crystal & space group & method & remark & highest-frequency Γ mode without LO–TO splitting [1/cm] \\
\hline
Ta3Te4 & P63/m & HSE06 & without LO-TO splitting & 215 \\